Calculated properties

At the rSCAN level, LiPtF$_6$ (space group R-3) (biaxial ε$_∥$ = +0.75%, (0001) plane) shows an atomic volume of 11.7 Å3/atom. At the MACE-MPA-0 (machine-learned potential) level, Cd$_2$InGa$_3$O$_8$ (space group R-3m) (biaxial ε$_∥$ = -1.2%, (0001) plane) shows an atomic volume of 12.3 Å3/atom.